First-principles data

tetragonal Al2Zn3As4 (space group P-42m) by r2SCAN+rVV10 → compression modulus 73 GPa
sillenite-type AlBi12O20 by r2SCAN+rVV10 → compression modulus 69 GPa
B18C5N17 (space group I-4) by GGA-PBEsol → E_f -1.1 eV per atom
orthorhombic Ru4CdPb3O14 (space group Pmna) by r²SCAN (remark: the magnetic order is undecided) → magnetic moment per atom 0.0 μ_B/atom
monoclinic V3ScO9 (space group C2/c) by r²SCAN → STH level depth 1.48 eV, self-trapped hole (STH) binding energy 0.60 eV
monoclinic Cs5As3O10 (space group C2/c) by r²SCAN → r2SCAN-calculated ε_inf 2.77
orthorhombic TaBiKCs4O3 (space group Cmc21) by r2SCAN+rVV10, with faces that a learned potential relaxed and DFT didn't → nanoparticle formation energy ΔEf at a size of 5 nm, using slab models relaxed only with a machine-learned interatomic potential -1.536 eV per atom
triclinic Ti8N7 (space group P-1) by r²SCAN → density 5.28 g/cm³, decomposition energy (negative if stable) 3 meV atom⁻¹, E_coh per atom 6.61 eV per atom, DOS(EF) 0.41 per eV per atom